DFT results

| crystal | symmetry | system | method | remark | result |
|---|---|---|---|---|---|
| m-ZrO₂(010) with TiN(001) top and bottom electrodes and 5.5 additional O atoms per nm² | - | N atom (bonded to 5 Ti at 2.01 to 2.40 Å and 1 La at 3.01 Å; bonded to the added La; in the electrode's outer plane) at La on Zr's site (2.8 Å into the monoclinic ZrO2(010) from the electrode's outer plane) in a stack | r2SCAN ΔSCF | atoms' shifts narrowly missed their lab check; one small model of the interface; includes a wider rearrangement of the stack | N 1s binding energy relative to the Fermi level, calibrated to one measured line 396.30 eV; ΔEB(N 1s) relative to the electrode-interior average without the defect -0.88 eV |
| gas-phase dissociative ionization e⁻ + GaMe(OtBu) → Ga(OtBu)⁺ + CH3 + 2 e⁻ | - | - | r2SCAN-D4//ωB97X-D3(BJ) | not checked against measurements | thermodynamic energy threshold E_thr at 0 K 9.44 eV |
| AlN | P6₃mc, No. 186 | cleavage through a sheet of interstitial Li in the (10-10) plane, WZ structure, 1 Li per 4 primitive 2D cells (1.62 per nm²), cell charge q = 0, cut where the layer spacing is 1.79 Å, Al and N outermost on each face, Li on the cleaved face after relaxation | DFT-r2SCAN | may depend on the slab's thickness; on a k-mesh that may miss the band edges | calculated slab Eg (incl. surface states) 1.04 eV |
| symmetrical tilt grain boundary (336̄5)[11̄00] in hcp ruthenium | - | - | DFT-PBEsol | the same calculation in r2SCAN missed its lab check | EGB 2.010 J m-2 |